DFT results

According to HSE06 on r2SCAN geometries, a Zn atom (bonded to 4 O at 1.98 to 2.06 Å) in amorphous indium zinc oxide with an atomic In:Zn ratio of 1:2 (quenched, defect-free, sample ID 6) (remark: such values missed their lab check; a learned potential made the glass) has a C_Q (e²qQ/h) of ⁶⁷Zn of 16.0 MHz.
According to LAK on r2SCAN geometries, a Zn atom (bonded to 5 O; 2.66 Å from the defect) at an O vacancy holding two H (charge 0; as two H on metals; the missing O was bonded to 2 Ga and 1 Zn; nearest metals Ga at 1.8 Å, Ga at 1.9 Å, Zn at 2.4 Å, Zn at 2.6 Å and Ga at 3.4 Å) in amorphous gallium zinc oxide with an atomic Ga:Zn ratio of 1:1 (remark: such values missed their lab check; a learned potential made the glass; includes a lasting rearrangement of the glass) has a C_Q (e²qQ/h) of ⁶⁷Zn of 23.6 MHz.
At the LAK on r2SCAN geometries level, a Zn atom (bonded to 4 O; to 3 O without the defect; 2.58 Å from the defect) at interstitial H (charge +1; as a hydroxyl; nearest metals Ga at 2.4 Å, Zn at 2.6 Å, In at 2.7 Å, Ga at 3.2 Å and Zn at 3.3 Å) in reduced-density amorphous InGaZnO$_{4}$ (ρ = 4.75 g cm⁻³) (remark: such values missed their lab check; a learned potential made the glass; includes a lasting rearrangement of the glass) shows a C_Q (e²qQ/h) of ⁶⁷Zn of -38.4 MHz.
At the HSE06 on r2SCAN geometries level, a Zn atom (bonded to 4 O; 2.55 Å from the defect) (the higher in coupling of 2 such) at interstitial H (charge -1; as a hydroxyl; nearest metals Zn at 2.6 Å, Zn at 2.6 Å, In at 2.6 Å, In at 2.8 Å and In at 2.8 Å) in In-Ga-Zn oxide (amorphous, 2:1:3 metal atomic ratio) (remark: such values missed their lab check; a learned potential made the glass; it may ionize in a larger cell; metals trap two of the electrons, and in HSE06 such forms are almost never as stable as charge +1; includes a lasting rearrangement of the glass) shows a C_Q (e²qQ/h) of ⁶⁷Zn of 22.0 MHz.
At the HSE06 on r2SCAN geometries level, a Zn atom (bonded to 4 O at 1.92 to 1.99 Å) in In-Ga-Zn oxide (amorphous, 1:3:6 metal atomic ratio) (quenched, defect-free, sample ID 7) (remark: such values missed their lab check; a learned potential made the glass) shows a C_Q (e²qQ/h) of ⁶⁷Zn of 16.4 MHz.
According to HSE06 on r2SCAN geometries, a Zn atom (bonded to 4 O; 3.64 Å from the defect) at an O vacancy (charge 0; the missing O was bonded to 1 In, 1 Ga and 2 Zn; nearest metals Ga at 1.4 Å, Zn at 1.6 Å, Zn at 1.7 Å, In at 2.7 Å and Zn at 3.3 Å) in In-Ga-Zn oxide (amorphous, 5:1:6 metal atomic ratio) (remark: such values missed their lab check; a learned potential made the glass) has a C_Q (e²qQ/h) of ⁶⁷Zn of 27.6 MHz.
According to HSE06 on r2SCAN geometries, a Zn atom (bonded to 4 O; 2.46 Å from the defect) at interstitial H (charge -1; as a hydroxyl; nearest metals Zn at 2.5 Å, Zn at 2.5 Å, Zn at 2.8 Å, Zn at 2.9 Å and Ga at 3.0 Å) in amorphous gallium zinc oxide with an atomic Ga:Zn ratio of 1:5 (remark: such values missed their lab check; a learned potential made the glass; metals trap two of the electrons, and in HSE06 such forms are almost never as stable as charge +1; includes a lasting rearrangement of the glass) has a C_Q (e²qQ/h) of ⁶⁷Zn of -20.9 MHz.
According to LAK on r2SCAN geometries, a Zn atom (bonded to 4 O; 2.87 Å from the defect) at an O vacancy (charge 0; the missing O was bonded to 2 In and 1 Ga; nearest metals Ga at 1.5 Å, In at 2.4 Å, In at 2.5 Å, Zn at 2.9 Å and Ga at 2.9 Å) in In-Ga-Zn oxide (amorphous, 2:3:1 metal atomic ratio) (remark: such values missed their lab check; a learned potential made the glass) has a C_Q (e²qQ/h) of ⁶⁷Zn of 17.3 MHz.
According to HSE06 on r2SCAN geometries, a Zn atom (with a share of the trapped electrons; neighbours O at 1.94, 1.99 and 2.11 Å; nearest metal Ga at 2.40 Å; 1.74 Å from the defect) at an O vacancy with one H 3.8 Å away (charge -1; as H on metal; the missing O was bonded to 2 Ga and 1 Zn; the metals nearest to the vacant site are Zn at 1.7 Å, Ga at 1.8 Å, Zn at 2.1 Å, Zn at 2.4 Å and Zn at 2.8 Å) in amorphous Ga-Zn oxide (Ga:Zn = 1:2) (remark: such values missed their lab check; a learned potential made the glass; metals trap two of the electrons, and in HSE06 such forms are almost never as stable as charge +1) has a C_Q (e²qQ/h) of ⁶⁷Zn of 18.9 MHz and an asymmetry parameter of the nuclear quadrupole interaction of 0.87.
According to HSE06 on r2SCAN geometries, a Zn atom (bonded to 4 O; 3.47 Å from the defect) at interstitial H (charge -1; as H on metal; nearest metals Zn at 1.7 Å, Zn at 1.7 Å, Zn at 2.9 Å, Zn at 3.1 Å and Zn at 3.2 Å) in amorphous indium zinc oxide with an atomic In:Zn ratio of 1:5 (remark: such values missed their lab check; a learned potential made the glass; usually not the lowest form at this charge; the sign means little, as η is near 1) has a C_Q (e²qQ/h) of ⁶⁷Zn of -17.6 MHz.
According to HSE06 on r2SCAN geometries, a Zn atom (bonded to 3 O; to 4 O without the defect; 1.72 Å from the defect) at an O vacancy (charge 0; the missing O was bonded to 1 In, 1 Ga and 1 Zn; nearest metals Ga at 1.7 Å, Zn at 1.7 Å, In at 2.9 Å, Ga at 3.1 Å and Ga at 3.2 Å) in In-Ga-Zn oxide (amorphous, 1:2:1 metal atomic ratio) (remark: such values missed their lab check; a learned potential made the glass; includes a lasting rearrangement of the glass) has a C_Q (e²qQ/h) of ⁶⁷Zn of 12.0 MHz.
At the HSE06 on r2SCAN geometries level, a Zn atom (bonded to 4 O; 3.73 Å from the defect) at an O vacancy holding one H (charge -1; as H on metal; the missing O was bonded to 1 In and 3 Zn; nearest metals Zn at 1.9 Å, Zn at 2.1 Å, Zn at 2.1 Å, In at 2.2 Å and Zn at 3.1 Å) in amorphous In-Zn oxide (In:Zn = 1:3) (remark: such values missed their lab check; a learned potential made the glass; it may ionize in a larger cell; metals trap two of the electrons, and in HSE06 such forms are almost never as stable as charge +1) shows a C_Q (e²qQ/h) of ⁶⁷Zn of 19.2 MHz.
At the HSE06 on r2SCAN geometries level, a Zn atom (bonded to 5 O; to 4 O without the defect; 2.66 Å from the defect) at interstitial H (charge -1; as a hydroxyl; nearest metals Zn at 2.3 Å, Zn at 2.7 Å, Zn at 2.7 Å, Ga at 2.8 Å and In at 2.8 Å) in In-Ga-Zn oxide (amorphous, 1:1:4 metal atomic ratio) (remark: such values missed their lab check; a learned potential made the glass; metals trap two of the electrons, and in HSE06 such forms are almost never as stable as charge +1; includes a lasting rearrangement of the glass; the sign means little, as η is near 1) shows a C_Q (e²qQ/h) of ⁶⁷Zn of -9.9 MHz.
At the DFT (r2SCAN) level, a Zn atom (bonded to 4 O; 3.70 Å from the defect) at interstitial H (charge -1; as a hydroxyl; nearest metals Zn at 2.6 Å, Zn at 2.6 Å, In at 2.7 Å, In at 2.7 Å and Zn at 3.0 Å) in amorphous In-Zn oxide (In:Zn = 1:1) (remark: such values missed their lab check; a learned potential made the glass; it may ionize in a larger cell; metals trap two of the electrons, and in HSE06 such forms are almost never as stable as charge +1; includes a lasting rearrangement of the glass) shows a C_Q (e²qQ/h) of ⁶⁷Zn of 27.2 MHz and an asymmetry parameter of the nuclear quadrupole interaction of 0.51.
According to DFT (r2SCAN), a Zn atom (bonded to 3 O; 3.44 Å from the defect) at an O vacancy holding two H (charge 0; as two H on metals; the missing O was bonded to 3 Ga; nearest metals Ga at 1.7 Å, Ga at 1.9 Å, Ga at 2.3 Å, Ga at 3.3 Å and Ga at 3.4 Å) in amorphous Ga-Zn oxide (Ga:Zn = 5:1) (remark: such values missed their lab check; a learned potential made the glass) has a C_Q (e²qQ/h) of ⁶⁷Zn of 42.6 MHz and an asymmetry parameter of the nuclear quadrupole interaction of 0.53.
According to HSE06 on r2SCAN geometries, a Zn atom (bonded to 3 O; to 4 O without the defect; 3.50 Å from the defect) at an O vacancy with one H 2.1 Å away (charge -1; as H on metal; the missing O was bonded to 2 In and 1 Ga; the metals nearest to the vacant site are Ga at 1.5 Å, In at 1.7 Å, In at 2.3 Å, Ga at 3.8 Å and In at 3.9 Å) in In-Ga-Zn oxide (amorphous, 2:1:1 metal atomic ratio) (remark: such values missed their lab check; a learned potential made the glass; metals trap two of the electrons, and in HSE06 such forms are almost never as stable as charge +1) has a C_Q (e²qQ/h) of ⁶⁷Zn of 49.0 MHz.
At the LAK on r2SCAN geometries level, a Zn atom (bonded to 5 O; to 4 O without the defect; 2.60 Å from the defect) at interstitial H (charge -1; as a hydroxyl; nearest metals Ga at 2.3 Å, Ga at 2.5 Å, Ga at 2.6 Å, Zn at 2.6 Å and In at 2.6 Å) in In-Ga-Zn oxide (amorphous, 2:1:2 metal atomic ratio) (remark: such values missed their lab check; a learned potential made the glass; metals trap two of the electrons, and in HSE06 such forms are almost never as stable as charge +1; includes a lasting rearrangement of the glass) shows a C_Q (e²qQ/h) of ⁶⁷Zn of 20.9 MHz.
According to DFT (r2SCAN), a Zn atom (bonded to 4 O; 3.82 Å from the defect) at interstitial H (charge -1; as H on metal; nearest metals Zn at 1.7 Å, In at 1.9 Å, In at 2.3 Å, In at 3.1 Å and In at 3.4 Å) in amorphous indium zinc oxide with an atomic In:Zn ratio of 5:1 (remark: such values missed their lab check; a learned potential made the glass; usually not the lowest form at this charge) has a C_Q (e²qQ/h) of ⁶⁷Zn of 20.7 MHz and an asymmetry parameter of the nuclear quadrupole interaction of 0.43.
At the DFT (r2SCAN) level, a Zn atom (bonded to 5 O; 3.12 Å from the defect) at interstitial H (charge -1; as H on metal; nearest metals Zn at 1.6 Å, In at 2.0 Å, Zn at 2.7 Å, Zn at 2.8 Å and Zn at 3.1 Å) in amorphous In-Ga-Zn oxide (In:Ga:Zn = 4:2:3) (remark: such values missed their lab check; a learned potential made the glass; usually not the lowest form at this charge; includes a lasting rearrangement of the glass; the sign means little, as η is near 1) shows a C_Q (e²qQ/h) of ⁶⁷Zn of 14.1 MHz and an asymmetry parameter of the nuclear quadrupole interaction of 0.99.
According to HSE06 on r2SCAN geometries, a Zn atom (bonded to 4 O; 3.53 Å from the defect) at an O vacancy holding one H (charge -1; as H on metal; the missing O was bonded to 1 In and 3 Zn; nearest metals Zn at 1.7 Å, In at 1.8 Å, Zn at 2.2 Å, Zn at 2.5 Å and Zn at 3.5 Å) in amorphous In-Ga-Zn oxide (In:Ga:Zn = 1:1:2) (remark: such values missed their lab check; a learned potential made the glass; it may ionize in a larger cell; metals trap two of the electrons, and in HSE06 such forms are almost never as stable as charge +1) has a C_Q (e²qQ/h) of ⁶⁷Zn of -15.8 MHz.
According to HSE06 on r2SCAN geometries, a Zn atom (bonded to 5 O; 3.10 Å from the defect) at an O vacancy with one H 2.7 Å away (charge -1; as H on metal; the missing O was bonded to 3 In and 1 Zn; the metals nearest to the vacant site are In at 1.5 Å, In at 2.1 Å, Zn at 2.2 Å, In at 2.4 Å and In at 3.7 Å) in amorphous indium zinc oxide with an atomic In:Zn ratio of 2:1 (remark: such values missed their lab check; a learned potential made the glass; it may ionize in a larger cell; metals trap two of the electrons, and in HSE06 such forms are almost never as stable as charge +1) has a C_Q (e²qQ/h) of ⁶⁷Zn of -24.0 MHz.